DFT results

[rev-vdW-DF2//r²SCAN+rVV10] Ta(NMe2)5 adsorbed on β-Si3N4(0001) with 6.0 OH and 6.0 NH per nm², coverage 0.67 per nm², intact (remark: not checked against measurements; the surface is metastable, as it has a lower form; at best metastable, as a reacted form is lower in r2SCAN+rVV10): adsorption energy (negative if bound) = -0.77 eV
[RPBE//rev-vdW-DF2] CH₃CHC* → CH₂CHC* + H* on Ru(0001) (remark: not checked against measurements): reaction energy (each species adsorbed separately) = 0.11 eV
[RPBE ΔSCF on r²SCAN+rVV10 geometries] bare TiN(100), surface Ti atom (bonded to 5 N, and to 2 C of the adsorbate; 0.1 Å below the adsorbate-free surface's top heavy atom) beside intact adsorbed thiophene, coverage 0.86 per nm² (remark: its lab check passed, but had no case like this; its calibration, in a metal, may not carry over): core-level Ti 2p3/2 binding energy (from the Fermi level, calibrated to one measured line) = 454.87 eV
[rev-vdW-DF2//r²SCAN+rVV10] atomic H adsorbed on Ge(110), with one H on each top Ge atom, coverage 0.74 per nm², reacted: H2 (with H from the surface, unbound) (remark: not checked against measurements; other products may be lower): reactive adsorption energy from the gas (negative if exothermic) = -1.75 eV
[r²SCAN on r²SCAN+rVV10 geometries] a free-standing (101) film of 6 cation layers cut from tetragonal (P42/nmc) HfO2, indexed on a 3.6 × 3.6 × 5.2 Å cell, bare, doped with 1 Y for Hf and 1 interstitial H per 45 Å² cell, dopants in the outermost cation layer (remark: not checked against measurements; the doped film is only metastable): solution energy (taking up bixbyite Y2O3 and H2O and giving off monoclinic HfO2) = -1.947 eV per Y, change on doping in the vacuum-level step (face near the dopants minus far face) = -1.47 eV
[r2SCAN] RhAl (Pm-3m), Si on Rh's site at the antiphase boundary on (110), with a shift of 1/2[1-11], after sliding sideways from the ideal structure (remark: not checked against measurements): segregation energy (on the site nearest the fault plane, negative if bound) = -1.500 eV
[r²SCAN-D4//ωB97X-D3(BJ)] gas-phase dissociative ionization e⁻ + MoOCl(OiPr) → MoOCl⁺ + OiPr + 2 e⁻ (remark: not checked against measurements): thermochemical threshold energy at 0 K = 12.50 eV
[r²SCAN+rVV10] a rearranged form of amorphous SiO2 with F, after replacing 0.7 O per nm² by 2 F each, 1.45 nm² cell (remark: one patch of a glass that a learned potential made): number of broken back bonds in the cell = 0.0
[r²SCAN+rVV10] M-phase (P21/c) HfO₂ (110) film with 8 layers of metal ions and vacuum on both sides, ε_∥ = +3% (biaxial), no surface passivation (remark: not checked against measurements; the k-mesh can miss a band edge): electron affinity (from the bulk band edge, mean of both faces) = 1.60 eV
[r²SCAN+rVV10 on r²SCAN geometries] monolayer of MoS2, one impact of a neutral 35 eV Ar atom, incident along the normal, aimed at a point 0.1 Å from the middle of the widest gap between the top atoms, on a line that passes 1.73 Å from S at the top and 1.87 Å from S at the top, slab at 0 K, at the moment of the greatest force on the projectile (remark: not checked against measurements; one trajectory, not a mean): potential energy (relative to the slab at rest and the projectile far away) = 11.72 eV
[r2SCAN] Si-terminated CaF2-type CoSi₂(111) with randomly deposited, annealed O at a coverage of 4.1 atoms nm⁻², 147 Å² surface cell, as-cut distance 0.77 Å from the topmost layer to the (Co) layer beneath, average of 2 structures: mean Co-O bond length between added atoms and the substrate = 2.06 Å, mean Si-O bond length between added atoms and the substrate = 1.68 Å
[PBEsol] Si(100)-(2×1)-H phase with all dimers doubly occupied as H–Si–Si–H, band of the C-H stretch of CH2 bonded to C and N (the lower in wavenumber of 2 such; 2 modes per cell) at the reacting site after the step Si-H* + Hf(NEtMe)4 → Si-Hf(NEtMe)3* + HNEtMe, 1.2 nm² surface cell (remark: not checked against measurements; the product may have lower forms): infrared intensity (per cell, field normal to the surface) = 47 km/mol